Calculated properties

[LAK on r2SCAN geometries] a-Ga-Zn-O (cation ratio Ga:Zn = 1:1), O atom (bonded to 1 Ga and 3 Zn; 3.89 Å from the defect) at an O vacancy (charge +2; the missing O was bonded to 2 Ga and 1 Zn; nearest metals Ga at 2.0 Å, Ga at 2.1 Å, Zn at 2.5 Å, Ga at 3.3 Å and Ga at 3.4 Å) (remark: such values missed their lab check; a learned potential made the glass; the sign means little, as η is near 1): ¹⁷O QCC (C_Q) = -2.64 MHz
[r2SCAN+rVV10] Ca/Zr co-substituted AlN in the layered hexagonal phase, kept flat, with cation-site fractions of 8.33% and 8.33%, respectively, in-plane lattice fixed to that of wurtzite (0001) at +2% biaxial strain, one Al40Ca4Zr4N48 special quasirandom structure: effective CN of Al = 3.8, d_mean(Al), bond length = 1.887 Å, effective CN of Ca = 4.7, d_mean(Ca), bond length = 2.192 Å, effective CN of Zr = 4.5, d_mean(Zr), bond length = 2.071 Å
[RPBE//r2SCAN+rVV10] otherwise H-covered 3C-SiC(001)-2×1, reaction C2H4(g) → C2H4* (addition to dangling bonds; one C atom bonds to each site) at the two atoms of one dimer (bare Si and bare Si), 1.52 nm² cell (remark: not checked against measurements; its electronic state is in doubt; one of the step's bonds has already formed): E_ads of the unreacted molecule (negative = bound) = -0.20 eV
[rev-vdW-DF2] the transition state for diffusion of N into the Si-terminated C49-TiSi2(021) surface, axes a < c < b, 1.2 N atoms/nm², between its most stable site up to 2.37 Å deep and that 2.37 to 4.73 Å deep (remark: the real surface would probably be partly covered by its own adatoms): Δr_max (host atoms) = 0.36 Å, host deformation energy = 1.02 eV
[HSE06 (partly with r2SCAN force constants) + T-matrix and Boltzmann transport] zinc-blende ZnSe (F-43m), In on Zn's site, charge +1, no free-carrier scattering (remark: the same calculation in r2SCAN missed its lab check on dopants that give free carriers; the defect's scattering is probably a little low): κph (T = 300 K, n_def = 1 × 10¹⁷ cm⁻³) = 17.5 W/mK, lattice thermal conductivity at 300 K for a defect concentration of 1 × 10¹⁸ cm⁻³ = 17.5 W/mK, lattice thermal conductivity (LTC) with 1 × 10^19 defects/cm^3 at T = 300 K = 17.2 W/mK, lattice thermal conductivity at 300 K for a defect concentration of 1 × 10²⁰ cm⁻³ = 15.3 W/mK, κph (T = 300 K, n_def = 1 × 10²¹ cm⁻³) = 9.37 W/mK
[HSE06 on r2SCAN geometries] a-In-Zn-O (cation ratio In:Zn = 5:1), In atom (bonded to 4 O at 2.01 to 2.15 Å), pristine structure from quench run 3 (remark: such values missed their lab check, which had only other elements; a learned potential made the glass): ¹¹⁵In NMR quadrupolar coupling parameter C_Q = -404 MHz
[r2SCAN molecular dynamics] initially bare Mo(110), then modified (added Br: 7.2 per nm²), recoil ejection of MoBr2 from the surface, kick along the outward normal to the group MoBr2 as a whole with ligands that it shared with its neighbours, which has 10 Mo-Mo and 4 Br-Mo bonds to the surface and whose Mo lies 2.08 Å below the highest atom, 0.84 nm² cell at 0 K, one trajectory after a recoil of 9.642 eV: maximum atomic displacement in the slab as the MoBr2 clears the surface = 0.65 Å
[r2SCAN on r2SCAN+rVV10 geometries] amine-functionalized monoclinic HfO2(001) bearing 3.8 bridging NH2 and 3.8 bridging OH groups per square nanometer, reacted HF (split into F (on Hf) and H (on N)), adsorption density 0.95 nm⁻² (remark: the surface is metastable, as it has a lower form; other products may be lower): adsorbate-induced vacuum level shift relative to the adsorbate-free surface = -0.36 eV
[DFT (r2SCAN)] zinc oxide ZnO (P63mc), B4 structure, biaxial tension with εxx = εyy and σzz = 0, z ⊥ (10-10): relative volume change at 0.8% biaxial strain = 0.7 %, relative volume change at 2% biaxial strain = 1.7 %, relative volume change at 4% biaxial strain = 3.4 %, relative volume change at 6% biaxial strain = 5.1 %, relative volume change at 8% biaxial strain = 6.8 %, relative volume change at 10% biaxial strain = 8.6 %
[r2SCAN+rVV10] amorphous SiO2 with 4.1 OH per nm², band of the rock of CH2 bonded to C and N (mixed with the rock of CH3 bonded to C; one mode per cell) at the reacting site after the step (O)2Hf(NEtMe)2* + H2O → (O)2Hf(NEtMe)(OH)* + HNEtMe (earlier: Hf(NEtMe)4 binds at O-H and loses NEtMe as HNEtMe, then the grafted group loses NEtMe as HNEtMe to another O-H), 1.5 nm² cell (remark: such values missed their lab check in r2SCAN+rVV10; one small patch, and a learned potential made the glass; the product may have lower forms): ν̃_harm = 805 cm⁻¹, harmonic frequency with H replaced by D = 594 cm⁻¹
[hybrid DFT (HSE06)] zircon (ZrSiO4), missing O atom adjacent to N substituting for O, charge 0, spin 1/2, about Cs symmetry, nucleus: Zr with 7 O at 2.06 to 2.24 Å, 3.76 Å from the atom with the most spin (remark: this charge is never the stable one): ⁹¹Zr quadrupole coupling constant CQ = -51.1 MHz, electric field gradient asymmetry parameter = 0.14, Voronoi spin population of the atom = 0.118 electrons, s-orbital spin population in the atom's PAW sphere = 0.008 electrons, p contribution to the site's PAW-sphere spin magnetisation = 0.004 electrons, d-orbital spin population in the atom's PAW sphere = 0.037 electrons
[hybrid DFT (HSE06)] monoclinic ZrO2 (P21/c), interstitial W atom (remark: a lower state may be missing; a further charge may be stable; this method missed its lab check): lowest stable charge state = -2 e
[optB88-vdW//rev-vdW-DF2] CH3CH(CH3)OH(a) → CH3CH(CH3)O(a) + H(a) on the Rh(111) surface with a preadsorbed chlorine density of 6.0 atoms/nm², cell cross-section 1.01 nm^2 (remark: the same calculation in rev-vdW-DF2 missed its lab check on clean surfaces' barriers; any barrier to entering the layer is left out): saddle-point energy with respect to the gaseous reactant = 0.18 eV
[DFT (r2SCAN)] CuAu-I ordered InGaAs2 (P-4m2), S on As's site next to interstitial H, In and Ga in alternate (001) planes (the real alloy is mostly random), charge 0, Cs symmetry, local vibrational mode: the 3rd highest of 5, a bend or wag of H across its bond to Ga: ν_harm = 698 cm⁻¹, harmonic wavenumber for a supercell of 64 lattice sites with single-k-point sampling = 703 cm⁻¹, harmonic wavenumber with deuterium substituted for the hydrogen atom of the defect = 496 cm⁻¹
[HSE06 ΔSCF on r2SCAN geometries] a-Ga-Zn-O (cation ratio Ga:Zn = 5:1), Ga atom (neighbours O at 1.87, 1.89 and 1.94 Å; H at 1.54 Å; nearest metal Ga at 3.04 Å; 1.54 Å from the defect) at an O vacancy with one H 2.0 Å away (charge -1; as H on metal; the missing O was bonded to 3 Ga; the metals nearest to the vacant site are Ga at 1.2 Å, Ga at 1.5 Å, Ga at 2.9 Å, Ga at 3.3 Å and Ga at 3.5 Å) (remark: not checked against measurements; a learned potential made the glass; metals trap two of the electrons; includes a lasting rearrangement of the glass; without the cell's charged background, about 0.2 eV higher per unit of positive charge): EB(Ga 2p) − ⟨EB(Ga 2p, defect-free film)⟩ = -0.09 eV
[LAK ΔSCF on r2SCAN geometries] a-In-Zn-O (cation ratio In:Zn = 1:2), metal with a share of the trapped electrons at interstitial H (charge -1; with two electrons trapped on metals) (remark: not checked against measurements; a learned potential made the glass; without the cell's charged background, about 0.2 eV higher per unit of positive charge; most sites may ionize in a larger cell; most sites include a lasting rearrangement of the glass; most sites are probably less stable than at charge +1): Zn 2p core-level shift (CLS) averaged over 16 Zn sites and referenced to the mean Zn binding energy in the defect-free film = -0.12 eV, lowest shift in Zn 2p core-electron binding energy (ΔCEBE) among 16 zinc sites, measured from the zinc mean in the defect-free film = -0.89 eV, Zn 2p core-level shift (CLS) from the mean Zn 2p BE of the defect-free film, maximum across the 16 sites that are Zn = 0.46 eV
[RPBE] fluorine diffusion along the CSL heterointerface of Rh(111) and β-phase Si3N4(0001), domain-matched at 25:3 surface unit cells, 30° twist, Si3N4 carrying strains of 2% and 2% (remark: the same calculation in r2SCAN missed its lab check; an idealized interface; metastable, as the host can rebuild around the defect): Arrhenius activation energy for diffusion along [-101], including any point-defect formation term = 2.11 eV, Arrhenius activation energy for diffusion along [1-21], including any point-defect formation term = 2.11 eV, activation energy in the easiest direction minus the bulk value = -0.21 eV, activation energy of the triple product sδD_gb minus that of bulk diffusion (easiest direction) = -3.40 eV
[DFT (r2SCAN)] h-BN, C substituting for B adjacent to Be substituting for B, at the measured lattice, charge 0, atom: N with 1 C at 1.33 Å, 1 B at 1.46 Å and 1 Be at 1.59 Å, 1.3 Å from the defect: ground-state Bader charge of N = -1.83 e, Bader charge difference Δq of N (defective minus pristine crystal) = 0.39 e
[hybrid DFT (HSE06)] (001)Si/SiO2 structure (model no. 3), Si atom (bonded to 1 H at 1.47 Å and 3 Si at 2.32 to 2.33 Å; bonded to the added H; 2.1 Å into the Si from the interface) at a Si vacancy with added 4 H (charge 0; 3.4 Å into the Si from the interface) in a stack (remark: one small model of the interface): IAO-derived net atomic charge q(Si) in the ground state = 0.00 e
[rev-vdW-DF2] cyclo-CH2CH2CH2CH2CH2 adsorbed on the Si/Ti-terminated Ti5Si3(0001) surface (remark: the program warned about an electronic state): ZPE change on adsorption = -0.03 eV, Bader net charge Q_ads = -0.16 e, ΔΦ_ads at an area of 1.44 nm² per adsorbate = -0.82 eV, maximum harmonic vibrational wavenumber of the adsorbate = 3027 cm⁻¹
[a mean-field microkinetic model on rev-vdW-DF2 (worse than guessing on published processes)] thermal ALD of MoSi2 on Si-terminated hexagonal MoSi2(10-11) from MoCl5, then SiHCl3, then H2, doses: 10 Pa for 2 s then 100 Pa for 10 s then 100 Pa for 10 s, with 5 s purges (remark: this model missed its lab check; some by-products' volatility is assumed; saturation is unsure, as dense layers rebuild the surface; etching; that may be false, as this functional puts deposition too far uphill; the amount may depend on the film's assumed reach): net number of Mo atoms deposited per unit area per cycle at 300 °C = -0.70 atoms/nm², net number of Si atoms deposited per unit area per cycle at 300 °C = -1.4 atoms/nm², net number of Mo atoms deposited per unit area per cycle at 400 °C = -5.0 atoms/nm², net number of Si atoms deposited per unit area per cycle at 400 °C = -10 atoms/nm²
[HSE06 on r2SCAN geometries] a-Ga-Zn-O (cation ratio Ga:Zn = 2:1), O atom (bonded to 2 Ga and 1 Zn; 3.13 Å from the defect) at interstitial H (charge -1; as a hydroxyl; nearest metals Ga at 2.4 Å, Zn at 2.5 Å, Zn at 3.1 Å, Ga at 3.1 Å and Zn at 3.2 Å) (remark: such values missed their lab check; a learned potential made the glass; it may ionize in a larger cell; metals trap two of the electrons): ¹⁷O QCC (C_Q) = 3.76 MHz
[DD-RSH-CAM] magnesium zinc selenide MgZn7Se8 (F-43m), Sb substituting for Mg, atomically ordered alloy: shortest Sb–Se bond length, q = 0 = 2.69 Å, Sb displacement from the ideal lattice site, charge state 0 = 0.89 Å, shortest Sb–Zn bond length, q = -1 = 2.73 Å, Sb displacement from the ideal lattice site, charge state -1 = 0.84 Å
[r2SCAN ΔSCF on r2SCAN+rVV10 geometries] Ru(0001) with one hcp-bound O atom per four top-layer Ru atoms (2×2 periodicity), N atom (bonded to 2 C and Si, and to Ru of the surface) of intact adsorbed SiH2(NEt2)2, adsorption density 0.57 nm⁻² (remark: not checked against measurements; partly dissociated, with a bond stretched by over 18%; at best metastable, as a reacted form is lower; a bond of the surface opens): core-level N 1s binding-energy shift (relative to N bonded to 2 C and Si in gaseous SiH2(NEt2)2, after adding the adsorbate-free surface's work function) = 0.18 eV, initial-state part of the N 1s shift (relative to N bonded to 2 C and Si in gaseous SiH2(NEt2)2, after adding the adsorbate-free surface's work function) = 2.84 eV, final-state (screening) part of the N 1s shift (relative to N bonded to 2 C and Si in gaseous SiH2(NEt2)2, after adding the adsorbate-free surface's work function) = -2.66 eV
[RPBE] Ni at the Mo(110)/TaN(0001) coincidence interface with Ta-terminated WC-type TaN, interfacial solute density of one atom per 1.05 nm², 15:14 surface cells in coincidence at 0.4°, TaN side strained by 1.4% and -0.7% (remark: the same calculation in r2SCAN missed its lab check; an idealized interface, with no sites tried inside the TaN): Rice-Wang embrittlement energy per solute atom, signed negative for embrittlers and positive for cohesion enhancers, solute ending up on the TaN fracture surface = -0.76 eV
[r2SCAN ΔSCF on r2SCAN+rVV10 geometries] clean (010) face of orthorhombic NiSi (Pnma, shortest axis b), C atom (bonded to 2 H, N and C; one of 2 alike) of intact adsorbed SiH3(NEt2), adsorption density 0.89 nm⁻² (remark: its lab check passed, but had no case like this; the thin slab distorts; the surface is metastable, as it has a lower form): EB(C 1s) (EF = 0, calibrated to one experimental line) = 285.96 eV
[r2SCAN+rVV10] HNEt2 adsorbed on Ir(111), with a quarter layer of O in fcc hollows (2×2), undissociated, 0.98 molecules/nm² (remark: not checked against measurements): E_ads (negative for stable adsorption) = -1.81 eV
[r2SCAN+rVV10] a-CaMgSi2O6, reaction Si-O + NH3 → Si-NH2 + H-O of one molecule with one Si-O bond, at one 1.62 Å bond picked for a low transition state, with the attacked Si bonded to 4 O, and the leaving O to 1 Si, 2 Mg and 1 Ca at angles of 77°, 96° and 147° to the bond (remark: this method missed its lab check on reaction energies; a learned potential made the glass; other bonds change too; the search is unsure in glasses with a metal; the attacked bond doesn't fully break): ΔE_rxn (vs. free molecule + empty glass, negative = favourable) = 0.72 eV
[RPBE] In at the Σ7(111) twist GB in fcc Cu, one impurity atom per 1.16 nm² (remark: the same calculation in r2SCAN missed its lab check): minimum segregation energy over all sites, relative to a substitutional site in bulk Cu (negative if bound) = -0.22 eV
[binary-encounter-Bethe (BEB) theory on G0W0 levels//ωB97X-D3(BJ)] gaseous In(O)Me, name: methyloxoindium (remark: not checked against measurements): k_ion (Maxwellian electrons, kBT = 2 eV) = 4.2e-16 m³/s, k_ion (Maxwellian electrons, kBT = 3 eV) = 2.8e-15 m³/s, k_ion (Maxwellian electrons, kBT = 5 eV) = 1.5e-14 m³/s, k_ion (Maxwellian electrons, kBT = 10 eV) = 7e-14 m³/s
[HISS] gallium on the silicon site near the interface of Si3N4 on polar-face GaN, Ga-face (0001) GaN/a-Si3N4 interface 1, site 2.6 Å into the Si3N4, bonded to 4 N (remark: one site in one model; the defect moves or rebonds away from this site; the same calculation in HSE06 missed its lab check): Et − Ev (0/-1), GaN = 1.15 eV
[DFT (r2SCAN)] HfSiO4 (I41/amd), N on O's site: unpaired-electron count n_unp at a net charge of +5 = 0.0, unpaired-electron count n_unp at a net charge of +4 = 1, unpaired-electron count n_unp at a net charge of 0 = 1, unpaired-electron count n_unp at a net charge of -1 = 0.0, on-site magnetic moment of N in the +4 charge state, integrated over the PAW sphere = 0.52 Bohr magnetons, on-site magnetic moment of N in the 0 charge state, integrated over the PAW sphere = 0.55 Bohr magnetons